First-principles data

Sn₃NiDy₃ (Imm2); DFT (r2SCAN); energy of formation -0.69 eV/atom
Ba₃OTe₂ (P4/nmm); DFT (r2SCAN); net moment 0.00 μB/atom
Mn₂CaO₄ marokite; DFT (r2SCAN); net moment 0.00 μB/atom
Ca₂OSe (Pmmn); DFT (r2SCAN); lattice thermal conductivity in its best direction at 300 K by the Boltzmann equation in r2SCAN 8.25 W/(m K)
Y2SiS (I41/amd), (100) surface; DFT (r2SCAN); surface energy 0.80 J/m2
Sn₅SbTe₄ (I4/mmm); r²SCAN+rVV10, from the Fermi surface; mean plasma frequency 3.05 eV
Ag3Al4 (R-3m); DFT (r2SCAN); phonon-limited resistivity at 300 K along the best direction 5.86 μΩ cm
TaHfC₂ (R-3m); the Boltzmann equation for a metal (on r²SCAN's electron-phonon coupling, with PBEsol's spin-orbit correction); mean free path of electrons at 300 K in r2SCAN, with any correction for spin-orbit coupling 6.2 nm; phonon-limited resistivity at 300 K in r2SCAN, with any correction for spin-orbit coupling 17.03 μΩ cm; resistivity at 300 K of a square wire 8 nm wide in r2SCAN, with any correction for spin-orbit coupling 30.4 μΩ cm; Drude lifetime of the electrons at 300 K in r2SCAN, with any correction for spin-orbit coupling 7.0 fs; ratio of the highest to the lowest resistivity by direction 1.12; phonon-limited resistivity at 300 K along the best direction 15.83 μΩ cm
Al₃FeMn₂ (P4/mmm), no spin; DFT (r2SCAN); volume 11.9 Å³/atom
NiCoLaAs₂ (I-4m2); DFT (r2SCAN); shear modulus 51 GPa; Young's modulus 130 GPa
Ga₄CdAs₄S (R3m); DFT (r2SCAN); volume 23.2 Å³/atom
Pd₄SrSi₂ (Cmmm); DFT (r2SCAN); net moment 0.00 μB/atom
NiNdSiN(110) (P4/nmm), no spin; DFT-PBEsol; work function 3.39 eV
Al₂InN₃ (Cmc2₁); hybrid DFT (HSE06) (remark: with a line 82% as strong at 444 cm⁻¹); frequency of the strongest Raman line in HSE06 564 cm⁻¹
ZnCu₂SiTe₂S₂ (Fmm2); DFT (r2SCAN); volume 22.0 Å³/atom
La6FeSn2 (Fm-3m); DFT (r2SCAN); net moment 0.00 μB/atom
GaCd₂CuTe₄ (I-42m); HSE06+D3; calculated least direct gap 1.51 eV; density 6.06 g/cm³; energy above competing phases 22 meV/atom
chalcopyrite AlAgS₂; HSE06 with spin-orbit coupling where it matters, averaged at 300 K, over all directions; mean hole mass in HSE06 1.98 mₑ
CaCd3Se4 (I-42m), (001) surface; r²SCAN+rVV10; surface energy 0.57 J/m2
ZnMg₃Se₄ (Pmn2₁); r²SCAN+rVV10; density 3.75 g/cm³; energy above competing phases 25 meV/atom; cohesive energy 3.53 eV/atom
yttrium aluminum garnet (Al₅Y₃O₁₂); DFT (r2SCAN); lattice thermal conductivity along a at 300 K by the Boltzmann equation in r2SCAN 9.56 W/(m K); lattice thermal conductivity along b at 300 K by the Boltzmann equation in r2SCAN 9.56 W/(m K); lattice thermal conductivity along c at 300 K by the Boltzmann equation in r2SCAN 9.56 W/(m K); free path beyond which half of the heat is carried at 300 K by the Boltzmann equation in r2SCAN 173.7 nm; mean lattice thermal conductivity with one isotope of each element at 300 K by the Boltzmann equation in r2SCAN 9.62 W/(m K); share of the heat-carrying phonons' scattering that is by four-phonon collisions at 300 K by the Boltzmann equation in r2SCAN 2.7 %; vs experiment: thermal conductivity 0.107 W/(cm K) (garnet, single crystal, 293 K), thermal conductivity 13 W/(m K) (undoped host)
Er6Cu16Al7 (Fm-3m); DFT (r2SCAN); volume 15.5 Å³/atom
CrN₂ (P6₃/mmc); DFT (r2SCAN); electronic permittivity 24.14; lowest optical vibration at Γ 226 cm⁻¹; highest vibration at Γ, with the longitudinal shift 1201 cm⁻¹; mean frequency of the polar vibrations 700 cm⁻¹
delafossite AgLuO₂; hybrid DFT (HSE06); calculated band gap 3.50 eV
SnBaS₃ (Pnma); DD-r²SCANH with spin-orbit coupling; calculated band gap 1.96 eV
V₇Li₄O₁₂ (P2₁); r²SCAN+U, with HSE06's ε∞; static permittivity 19.7
SnMgAs₂ (P-4m2); r²SCAN+rVV10; volume 27.2 Å³/atom
CuGaGeS4 (I-4); hybrid DFT (HSE06); calculated band gap 2.82 eV
SbAsSe3 (Pnma); r²SCAN+rVV10; bulk modulus 32 GPa
AuNa₂As (Cmcm); perturbation theory (r²SCAN); electronic permittivity, as AMSET was given it 12.3
Ge₅As₂Te₈(0001) (P-3m1); r²SCAN+rVV10; surface energy 0.17 J/m2
PaKO₃(100) (Pm-3m); DFT (r2SCAN) (remark: may be polar); surface energy 1.43 J/m2